Calculated properties

1. low-density a-InGaZnO4 model with ρ = 4.75 g·cm⁻³, Zn atom (bonded to 4 O at 1.89 to 1.96 Å), defect-free, melt-quenched sample 5: r²SCAN with semicore states (remark: such values missed their lab check; a learned potential made the glass) ⁶⁷Zn NQCC (C_Q) 9.6 MHz
2. wurtzite ZnO, (0001) film at -3% biaxial strain: PBEsol (remark: not checked against measurements) a lattice parameter 3.132 Å, unit-cell parameter c 5.368 Å